First-principles data

an As dangling bond (backed by one Al, one Ga and one In) near the interface of Al2O3 on As-terminated In0.5Ga0.5As(001), 1.1 Å into the In0.5Ga0.5As from interface 1, the upper As-terminated (001) face of In0.5Ga0.5As against Al2O3, total charge 0, reaction: As-H + H2O → As-OH + H2 by HISS (remark: one path at one site in one model; an end point may not be fully relaxed; may include a change elsewhere in the stack; more than one step, with one saddle converged; the path dips below its end; not checked against measurements) => reverse barrier 0.54 eV
hydroxylated monoclinic HfO2(-111) surface with terminal and bridging OH densities of 2.3 and 2.3 nm⁻², respectively, reaction O-GaEt2* + H2O → O-GaEt(OH)* + C2H6 (co-reactant's ligand exchange; following O-H* + GaEt3 → O-GaEt2* + C2H6; the grafted Ga is bonded to one O and one OH of the surface), 1.31 nm² slab cell by HSE06-D3(BJ)//r²SCAN+rVV10 (remark: r2SCAN+rVV10 missed its lab check on barriers; a higher saddle may lie on the way; the barrier may be largely the molecule's release from another site; the saddle covers only a later part of the step; the saddle covers only part of the step) => reverse barrier (from the adsorbed products) 1.95 eV
a Si dangling bond (backed by two Si and one O) near the interface of Al2O3 on Si(001), 0.6 Å into the Si from interface 1, the upper (001) face of Si against Al2O3, total charge 0, reaction: Si-H + NH3 → Si-NH2 + H2 by RPBE (remark: one path at one site in one model; the bonds that change differ from those named; the products have a lower arrangement; not checked against measurements) => reverse barrier 0.45 eV, reaction energy (final less initial state) 0.43 eV
V_O near the Al2O3/InP(001) interface (In-terminated InP), 5.8 Å into the amorphous Al2O3 from interface 1, the upper cation-terminated (001) face of InP against Al2O3, total charge +1, reaction: H in the O vacancy → the vacancy + H on a nearby anion by HSE06 (remark: one path at one site in one model; the products have a lower arrangement; not checked against measurements) => reverse barrier 0.16 eV, reaction energy (final less initial state) 2.12 eV
amorphous SiO2 with 4.1×10¹⁴ OH/cm², reaction O-H* + O-Fe(C5H5)* → (O)2Fe* + CpH (later ligand exchange; following O-H* + FeCp2 → O-Fe(C5H5)* + CpH; the grafted Fe is bonded to one O and one OH of the surface), 1.45 nm² slab cell by ωB97M-V//r²SCAN+rVV10 (remark: r2SCAN+rVV10 missed its lab check on barriers; a spin crossing wasn't calculated; a structure isn't fully relaxed; may be largely strain; one patch of a glass that a learned potential made; the path was followed in a higher electronic state) => reverse barrier (from the adsorbed products) 2.30 eV
β-phase Si3N4 (0001) surface functionalized with NH2 at 6.0 groups/nm² and NH at 6.0 groups/nm², etch step (*N)2SnF2 + HCl(g) → (*N)SnClF2 + *NH (HCl breaking the Sn-N back bond; once the site has reacted with 1 HF; Sn in place of the reacting Si atom; the site also has a dative bond to *NH2), periodic slab with a lateral area of 1.50 nm² by RPBE//r²SCAN+rVV10 (remark: r2SCAN+rVV10 missed its lab check on barriers; a higher saddle may lie on the way; a lower path may exist) => reverse barrier 2.89 eV
(110)-oriented Si with an otherwise H-saturated surface, reaction AsH2* + H* → AsH* + H2(g) (elimination from an adsorbed fragment; the group's H leaves with the other site's H) at two bonded surface atoms (Ge-AsH2 and Ge-H), periodic cell with a 1.25 nm² cross section by r²SCAN+rVV10 (remark: not checked against measurements; the path's product lies well above the lowest) => reverse barrier (from the adsorbed products) 0.06 eV
bare Mo(110), reaction Cu(acac)2 → Cu(acac)* + acac* (dissociative adsorption), 1.12 nm² cell by RPBE//r²SCAN+rVV10 (remark: r2SCAN+rVV10 missed its lab check on barriers; a higher saddle may lie on the way; a lower path may exist; crowded by its periodic images; the saddle covers only a later part of the step; the saddle covers only part of the step; the saddle may be that of another motion) => reverse barrier 0.57 eV
NiCl2(10-14) facet, ligand transfer Cl* + Ga(CH3)3 → CH3* + GaCl(CH3)2, which hands CH3 to a top Ni atom (originally bonded to 5 Cl), lateral cell area of 1.44 nm² by rev-vdW-DF2//r²SCAN+rVV10 (remark: r2SCAN+rVV10 missed its lab check on barriers; a higher saddle may lie on the way; a lower path may exist; its electronic state is in doubt; the saddle may be that of another motion) => reverse barrier (from the adsorbed products) -0.02 eV
clean rutile SnO2(110) surface, ligand transfer O* + COF2 → O-COF* + F*, which hands F to a top Sn atom (originally bonded to 5 O), lateral cell area of 1.29 nm² by rev-vdW-DF2//r²SCAN+rVV10 (remark: not checked against measurements; a barrierless path may exist; a higher saddle may lie on the way; sensitive to the slab's thickness; the saddle covers only a later part of the step; the saddle covers only part of the step) => reverse barrier 1.56 eV
H-covered Si(110) with one adatom bound to each topmost Si, etch step (*Si)Si(OH)3 + H2O(g) + H2O(g) → *SiH + H2O(g) + Si(OH)4(g) (H2O breaking the last Si-Si back bond, with a second H2O as the proton's relay; once the site has reacted with 2 H2O), periodic slab with a lateral area of 1.25 nm² by RPBE//r²SCAN+rVV10 (remark: r2SCAN+rVV10 missed its lab check on barriers; a lower path may exist; in some methods the barrier is that of a needless saddle; may include the relief of strain in an etched pit; the relay never takes the proton) => reverse barrier (from an intermediate) 4.26 eV
SiO2 on Si(001), Si dangling bond (backed by three Si, a centre of the Pb family) near the interface, 0.9 Å into the Si from interface 1, total charge -1, reaction: Si-H + H in a bond of the channel → bare Si + H2 by HSE06 (remark: one path at one site in one model; the bonds that change differ from those named; this method missed its lab check) => reverse barrier 0.54 eV
O vacancy in the vicinity of the a-SiO2/a-Hf0.5Zr0.5O2 interface, 1.2 Å into the amorphous Hf0.5Zr0.5O2 from interface 1, total charge 0, reaction: the O vacancy + H2 → 2 H on its cations by HSE06 (remark: one path at one site in one model; may include a change elsewhere in the stack; not checked against measurements) => reverse barrier 1.98 eV
hydroxylated Al2O3(0001) of the α phase, with 15.3 bridging OH groups per nm², reaction O-H* + O-AlH2(NEtMe2)* → (O)2AlH(NEtMe2)* + H2 (later ligand exchange; following O-H* + AlH3(NEtMe2) → O-AlH2(NEtMe2)* + H2; the grafted Al is bonded to one O and one OH of the surface), periodic cell with a 1.37 nm² cross section by HSE06-D3(BJ)//r²SCAN+rVV10 (remark: r2SCAN+rVV10 missed its lab check on barriers; the product probably has a lower form) => reverse barrier (from the adsorbed products) 0.96 eV
H-saturated 4H-SiC(000-1), where each top C atom holds one H, etch step (*Si)3CH + O(g) → (*Si)3C• + OH(g) (O• taking H), lateral cell area of 0.98 nm² by HSE06-D3(BJ)//r²SCAN+rVV10 (remark: this method missed its lab check on barriers; its electronic state is in doubt; on the hexagonally stacked one of this polytype's two terraces; semilocal DFT tends to lower or remove radicals' barriers) => reverse barrier (from the adsorbed products) 0.35 eV, overall barrier (largest rise from any state to a later one, desorption included) 0.31 eV
ordinary Hf–O bond in the vicinity of the interface of amorphous HfO2 on amorphous SiO2, 2.1 Å into the amorphous HfO2 from interface 1, total charge 0, reaction: among the atoms of Hf-O + NH3, a step that breaks Hf-O, Hf-O, Hf-O, Hf-O, Hf-O, Hf-O, Hf-O and N-H and forms Hf-O, Hf-N, Hf-O and O-H by r2SCAN (remark: one path at one site in one model; a more direct path may be much lower; an end point may not be fully relaxed; the climb out of an intermediate well exceeds this barrier; more than one step, with one saddle converged; not checked against measurements) => reverse barrier 0.05 eV